{"compound": "IrCp(CO)2 adsorbed on Ir(211) precovered with 7.7 O per nm²", "system": "in-plane cell area 1.82 nm²", "method": "r2SCAN+rVV10//rev-vdW-DF2", "remark": "the same calculation in rev-vdW-DF2 missed its lab check on clean surfaces; an adsorbed state may be short-lived", "adsorption energy E_ads (negative = bound) [eV]": -2.86}
{"compound": "Ti in place of one Ta atom 0.6 Å below the N-terminated ε-TaN(10-11) surface", "method": "rev-vdW-DF2", "remark": "this method missed its lab check on pure metals", "ΔE_sub (Ti from Ti(s), Ta to Ta(s)) [eV]": -1.31, "energy change on moving the impurity to this site from an equivalent site 3.7 Å below the surface [eV]": -0.28}
{"compound": "F-43m 3C-SiC with 1.56% Pb occupancy of the C site (7.6×10²⁰ cm⁻³)", "system": "periodic charge-neutral doping, pristine r2SCAN lattice constants, SOC not included", "method": "TASK on r2SCAN geometries", "remark": "the same calculation in HSE06 missed its lab check; other states lie between the host-like edges", "theoretical shift in bandgap energy from the undoped to the doped crystal (host-like band edges) [eV]": 0.097}
{"compound": "amorphous In-Ga-O with In:Ga = 2:1", "system": "O atom (bonded to 3 In and 1 Ga; 2.87 Å from the defect) at an O vacancy holding two H (charge 0; as two H on metals; the missing O was bonded to 2 In and 2 Ga; nearest metals In at 1.9 Å, Ga at 2.1 Å, In at 2.1 Å, Ga at 2.9 Å and Ga at 3.4 Å)", "method": "LAK on r2SCAN geometries", "remark": "such values missed their lab check; a learned potential made the glass; includes a lasting rearrangement of the glass", "nuclear quadrupole coupling constant C_Q of ¹⁷O [MHz]": -1.97}
{"compound": "amorphous HfO₂ surface with an F coverage of 6.7 nm⁻²", "system": "ligand transfer F* + SiHCl(CH3)2 → H* + SiFCl(CH3)2, which hands H to a top Hf atom (originally bonded to 5 F and 1 O), surface area of 1.19 nm² per cell", "method": "RPBE//r2SCAN+rVV10", "remark": "r2SCAN+rVV10 missed its lab check on barriers; a higher saddle may lie on the way; one patch of a glass that a learned potential made; the barrier may be largely the molecule's release from another site; the surface is metastable, as it has a lower form", "reverse activation energy from the adsorbed products [eV]": -0.04}
{"compound": "aqueous oxidation of the Si-Si bond of SiF-Si at a corner of a ten-atom cage cut from silicon and capped with H, as on a (111) face (a cluster model of silicon) by peracetic acid with HF", "system": "1 mol dm⁻³ preassociated etchant, 3 further water molecules treated explicitly, oxidation in more than one elementary step", "method": "LC-ωPBE-D3(BJ)/SMD//B3LYP-D4", "remark": "this method missed its lab check", "free energy of the pre-reaction complex with respect to the isolated reactants at 25 °C [kJ/mol]": 19.9, "free energy of TS1 with respect to the isolated reactants at 25 °C (Si–O formation with 3 H transfers) [kJ/mol]": 71.5, "ΔG(separated reactants → intermediate adduct) at 25 °C [kJ/mol]": 67.9, "Gibbs free energy change from the free reactants to the second transition state (Si–O bond forms as the Si–Si and O–O bonds break, with 2 hydrogen transfers) at 25 °C [kJ/mol]": 102.2, "ΔG of the product complex vs. separated reactants (25 °C) [kJ/mol]": -476.2}
{"compound": "Rh", "space_group": "Fm-3m", "system": "randomly placed Zn atoms on Rh sites, 5.8 per 100 lattice sites", "method": "LDA on PBEsol geometries", "density of states at the Fermi level [states/(eV atom)]": 1.2}
{"compound": "elementary step CCN* + * → CN* + C* on Pt(111)", "method": "rev-vdW-DF2", "d_TS(C–C) of the breaking bond [Å]": 1.88, "rigid-slab imaginary frequency at the first-order saddle point, given as a positive number [cm-1]": 342, "net charge on the adsorbate at the saddle point (Bader partitioning) [e]": -0.44, "ZPE(TS) − ZPE(reactant state) [eV]": -0.06}
{"compound": "Mo₂C", "space_group": "Pbcn", "system": "one F atom captured by the Mo monovacancy, F coordination: 3 Mo + 1 C", "method": "r2SCAN+rVV10 on rescaled r2SCAN geometries", "remark": "not checked against measurements", "interstitial F–vacancy binding energy without zero-point correction (positive = attractive) [eV]": 2.39, "energy released when the vacancy captures an interstitial F atom (positive if exothermic, with r²SCAN zero-point correction) [eV]": 2.38}
{"compound": "single Y impurity atom in glassy SiO₂ with 1 OH group to 6 Si", "system": "+1 charge state, average over supercells", "method": "DD-PBE0 on r2SCAN geometries", "remark": "not checked against measurements; the glass is a bond-switching model; a lower path may be missing; a saddle is unconfirmed", "energy barrier to migrate 10 Å from the most stable site [eV]": 4.31}
{"compound": "alpha-Al₂O₃", "system": "complex formed by Al-site Si and O-site Cl, charge -1, spin 1/2, about C1 symmetry, nucleus: Al with 6 O at 1.87 to 2.21 Å, 2.48 Å from the atom with the most spin", "method": "DD-PBE0 on HSE06 geometries", "remark": "the isotropic part lacks core polarization", "²⁷Al isotropic hyperfine coupling constant [MHz]": 93.2, "²⁷Al anisotropic hyperfine constant b (A∥ = a + 2b) [MHz]": 5.71}
{"compound": "homogeneous gas reaction in which Al(CH₃)₂Cl and BBr₃ swap ligands to yield Al(CH₃)BrCl and BBr₂CH₃", "method": "ωB97M-V//ωB97X-D3(BJ)", "remark": "not checked against measurements", "molar reaction enthalpy Δ_rH at T = 298 K [kJ/mol]": -107.0, "reaction Gibbs energy Δ_rG at 100 °C and 1 bar [kJ/mol]": -110.7, "reaction Gibbs energy Δ_rG at 200 °C and 1 bar [kJ/mol]": -111.6, "reaction Gibbs energy Δ_rG at 300 °C and 1 bar [kJ/mol]": -112.4, "reaction Gibbs energy Δ_rG at 400 °C and 1 bar [kJ/mol]": -113.1}
{"compound": "AlCpCl2* dissociating to AlCpCl* + Cl* on the mixed Al/Rh termination of RhAl(110)", "method": "harmonic transition-state theory on optB88-vdW//rev-vdW-DF2", "remark": "the same calculation in rev-vdW-DF2 missed its lab check on barriers; an adsorbate's ring lies on the surface, and has nearly left its metal", "log10(k_f/s⁻¹) at 200 °C": 9.6, "log10(k_f/s⁻¹) at 300 °C": 10.1, "log10(k_f/s⁻¹) at 400 °C": 10.4, "log10 of the reverse rate constant in s⁻¹ at 300 °C, per site at unit coverages": 9.7}
{"compound": "gas-phase dissociative ionization e⁻ + CoCp(thf) → Co(thf)⁺ + Cp + 2 e⁻", "system": "thf: tetrahydrofuran", "method": "PBE0-D3(BJ)//ωB97X-D3(BJ)", "remark": "not checked against measurements", "E_th (thermochemical, 0 K) [eV]": 9.10}
{"compound": "Mg-Zr co-doped wurtzite AlN with 8.33% Mg and 8.33% Zr on the cation sites", "system": "(0001)-oriented film at -3% epitaxial strain, biaxial, one Al₄₀Mg₄Zr₄N₄₈ special quasirandom structure, uniform switching through the hexagonal layered (h-BN-type) phase", "method": "HSE06 on r2SCAN+rVV10 geometries", "remark": "not checked against measurements", "switching barrier E_b [meV per formula unit]": 547.9}
{"compound": "amorphous InGaZnO_x (In/Ga/Zn molar ratio 3/2/1)", "system": "O atom (bonded to 2 In and 2 Zn; 3.31 Å from the defect) at an O vacancy (charge 0; the missing O was bonded to 1 In and 2 Ga; nearest metals Ga at 1.5 Å, In at 1.9 Å, Ga at 2.2 Å, Ga at 3.4 Å and Ga at 3.5 Å)", "method": "r2SCAN", "remark": "not checked against measurements; a learned potential made the glass; with the core hole its sign may differ", "O 1s XPS binding energy shift (initial-state approximation) referenced to the mean of all O sites in the defect-free film [eV]": -0.06, "initial-state O 1s core-level binding energy shift relative to the same atom in the defect-free structure [eV]": -0.06}
{"compound": "ZrSiO4", "space_group": "I41/amd", "system": "La on Zr's site, charge +1, spin 1, about C1 symmetry, nucleus: La with 8 O at 2.30 to 2.60 Å, part of the defect, 4.86 Å from the atom with the most spin", "method": "HSE06", "remark": "the defect's images may have set the spin's place; the isotropic part lacks core polarization", "¹³⁹La isotropic hyperfine coupling constant [MHz]": -3.10, "b(¹³⁹La) (A∥ = a_iso + 2b) [MHz]": 8.67}
{"compound": "polar orthorhombic (Pca21) ZrO2 with Er on 6.25% of the cation sites and compensating vacancies on 1.56% of the O sites", "system": "(001) film at +2% biaxial strain, one quasi-random Zr30Er2O63 cell, uniform polarization reversal with oxygen crossing the cation planes, through Pbcm", "method": "r2SCAN+rVV10", "remark": "not checked against measurements", "switching barrier E_b [meV per formula unit]": 140.0, "energy of the switched state relative to the initial state, with the dopant sites unchanged [meV per formula unit]": 2.9, "c-axis spontaneous polarization, half the polarization change on switching [μC cm⁻²]": 69.1}
{"compound": "non-centrosymmetric orthorhombic Pca21 HfO₂ with S on 3.12% of the anion positions", "system": "supercell of Hf₃₂O₆₂S₂, σ_ij = 0 for all components", "method": "PBEsol", "remark": "not checked against measurements", "B_H [GPa]": 212, "modulus of rigidity (Hill average) [GPa]": 105}
{"compound": "amorphous InGaZnO_x (In/Ga/Zn molar ratio 2/3/1)", "system": "O atom (bonded to 1 In and 2 Ga; 1.66 Å from the defect) at an O vacancy with one H 5.5 Å away (charge +1; as H on metal; the missing O was bonded to 1 In and 2 Ga; the metals nearest to the vacant site are Ga at 1.8 Å, Ga at 2.1 Å, In at 2.3 Å, Ga at 2.8 Å and Ga at 3.3 Å)", "method": "HSE06 on r2SCAN geometries", "remark": "such values missed their lab check; a learned potential made the glass", "nuclear quadrupole coupling constant C_Q of ¹⁷O [MHz]": 5.77}
{"compound": "OH-terminated α-cristobalite SiO₂(101) with 4.9 OH nm⁻² as single silanols", "system": "reaction Ta-O-H* + SiH(NMe2)3 → Ta-O-SiH(NMe2)2* + HNMe2 (next cycle's ligand exchange; following O-H* + TaCl5 → O-TaCl4* + HCl and then O-TaCl4* + H2O → O-TaCl3(OH)* + HCl and then O-TaCl3(OH)* + H2O → O-TaCl2(OH)2* + HCl and then O-TaCl2(OH)2* + H2O → O-TaCl(OH)3* + HCl and then O-TaCl(OH)3* + H2O → O-Ta(OH)4* + HCl; the grafted Ta is bonded to one O and one OH of the surface), in-plane supercell area of 1.63 nm²", "method": "r2SCAN+rVV10", "ε_HOMO of the starting slab relative to the vacuum level [eV]": -7.54, "slab LUMO energy relative to vacuum before the reaction step [eV]": -1.79, "slab HOMO energy vs. vacuum after reaction (any gas-phase product removed) [eV]": -5.13, "E_LUMO − E_vac of the slab after reaction, with any gaseous byproduct removed [eV]": -1.60}
{"compound": "substitutional Ge–V_Ni pair diffusion along the Σ3 (111)[1-10] symmetric tilt grain boundary in CsCl-type NiAl", "method": "r2SCAN", "remark": "not checked against measurements", "defect formation energy at the boundary minus that of the same defect in bulk NiAl [eV]": -1.35}
{"compound": "wurtzite ZnO", "system": "complex formed by O-site N and Zn-site Ag, charge +1, spin 1/2, about Cs symmetry, nucleus: O with 4 Zn at 1.94 to 1.98 Å, 4.08 Å from the atom with the most spin, mean of 2 alike", "method": "r2SCAN on HSE06 geometries", "remark": "this charge is never the stable one; the ground state is unsure; in a test radical the isotropic part was over 25% off the all-electron value", "Fermi contact hyperfine coupling a_iso of ¹⁷O [MHz]": 5.50, "anisotropic part b of the ¹⁷O hyperfine interaction (A∥ = a_iso + 2b) [MHz]": 1.47}
{"compound": "amorphous In-Ga-Zn oxide (In:Ga:Zn = 1:4:1)", "system": "In atom (bonded to 6 O at 2.12 to 2.27 Å), defect-free, quenched sample 7", "method": "r2SCAN with semicore states", "remark": "such values missed their lab check, which had only other elements; a learned potential made the glass", "¹¹⁵In quadrupolar coupling constant C_Q [MHz]": 125}
{"compound": "Ti₅Si₃", "space_group": "P6₃/mcm", "system": "Mn₅Si₃ prototype, [10-10] tensile loading, all other stresses zero", "method": "RPBE", "true tensile stress σ at ε = 15% [GPa]": 23.1, "true tensile stress σ at ε = 17.5% [GPa]": 24.8}
{"compound": "Si₀.₅Ge₀.₅(100)-2×1 capped with one Cl per dimer atom", "system": "etch step (*Ge)(*Si)GeCl2 + Cl(g) → (*Ge)GeCl3 + *Si• (Cl• breaking the Ge-Si back bond, from the Ge side; once the site has reacted with 1 Cl2), at a site where one Ge atom starts bonded to Cl at 2.18, Cl at 2.27, Si at 2.44, Ge at 2.53 Å, 1.22 nm² cell", "method": "rev-vdW-DF2//r2SCAN+rVV10", "remark": "r2SCAN+rVV10 missed its lab check on barriers; includes the strain of a crowded layer; one random arrangement of the alloy; semilocal DFT tends to lower or remove radicals' barriers; the path was followed in a higher electronic state; the saddle may be that of another motion", "reaction barrier with respect to the adsorbed reactant [eV]": 0.35, "barrier height for the reverse reaction [eV]": 1.90}
{"compound": "amorphous In-Ga-Zn oxide (In:Ga:Zn = 1:1:2)", "system": "O atom (neighbours Ga at 1.91 Å (which has 4 O), Ga at 1.98 Å (4 O), In at 2.19 Å (5 O), In at 2.26 Å (6 O); 2.0 Å from the defect) at an O vacancy (charge +2; the missing O was bonded to 1 In and 2 Ga; nearest metals Ga at 1.8 Å, In at 2.4 Å, Ga at 2.7 Å, Ga at 3.2 Å and In at 3.6 Å), 1 eV broadening, energy scale calibrated to ZnO's measured peak", "method": "r2SCAN with half a core hole", "remark": "such values missed their lab check; a learned potential made the glass", "O K-edge absorption threshold (taken at a cross-section of 0.25 Mb) [eV]": 532.69, "normalized first moment of the O K-edge XAS spectrum over 528–548 eV [eV]": 538.84, "E_peak (O K-edge XAS, peak 1 of 4) [eV]": 534.4, "energy of the 2nd of 4 peaks in the O K-edge XANES [eV]": 538.2, "energy of the 3rd of 4 peaks in the O K-edge XAS spectrum [eV]": 541.4, "O K-edge NEXAFS peak position (4th of 4) [eV]": 546.0}
{"compound": "third TS of the aqueous AlCl₂(H₂O)-PH₂ + HBr reaction (Al-P bond-breaking pathway, cluster model of AlP)", "system": "3 further explicit waters, etchant at 1 mol/L, its parts already together, a path on which the metal first binds the new group; at this point: Al-P breaks", "method": "ωB97M-V/SMD//B3LYP-D4", "Wiberg bond index of the Al–P bond to the leaving group": 0.18, "intrinsic atomic orbital (IAO) charge on the Al center [e]": 0.99, "leaving-phosphorus IAO charge [e]": 0.11}
{"compound": "w-AlN", "system": "complex formed by the N self-interstitial and Al-site B, charge +3, Cs symmetry, local vibrational mode: the 2nd highest of 5", "method": "HSE06 at r2SCAN's lattice", "remark": "the structure may be metastable in r2SCAN", "harmonic wavenumber [cm-1]": 1224}
{"compound": "wurtzite Al₀.₇₅Sc₀.₂₅N doped with Zr (6.25% of cation sites), charge-compensated by cation vacancies (2.08% of cation sites)", "system": "(0001)-oriented film at +2% epitaxial strain, biaxial, one Al₃₂Sc₁₂Zr₃N₄₈ special quasirandom structure, uniform switching through the hexagonal layered (h-BN-type) phase", "method": "r2SCAN", "remark": "not checked against measurements", "switching barrier E_b [meV per formula unit]": 112.9, "energy of the switched state relative to the initial state, with the dopant sites unchanged [meV per formula unit]": 8.1, "c-axis spontaneous polarization, half the polarization change on switching [μC cm⁻²]": 88.6}
{"compound": "SiH₃SiH₂ on Si-precovered Mo(321) (5.4 Si/nm²)", "system": "in-plane cell area 1.11 nm²", "method": "rev-vdW-DF2", "remark": "a bond is so stretched that an adsorbate may be little more than its pieces", "nearest surface Mo distance from adsorbate Si [Å]": 2.53, "nearest surface Mo distance from adsorbate H [Å]": 1.86, "largest Si-H bond length inside the adsorbate [Å]": 1.68}
{"compound": "amorphous Ga-Zn-O with Ga:Zn = 1:1", "system": "O atom (of a hydroxyl; neighbours Zn at 2.01 Å (which has 3 O), Ga at 2.03 Å (4 O), Zn at 2.07 Å (4 O); H at 1.015 Å; 1.01 Å from the defect) at interstitial H (charge -1; as a hydroxyl; nearest metals Zn at 2.4 Å, Zn at 2.5 Å, Ga at 2.6 Å, Zn at 2.7 Å and Ga at 2.9 Å)", "method": "r2SCAN ΔSCF", "remark": "a learned potential made the glass; metals trap two of the electrons; without the cell's charged background, about 0.2 eV higher per unit of positive charge", "ΔBE(O 1s) relative to the O mean in the defect-free film [eV]": 0.52}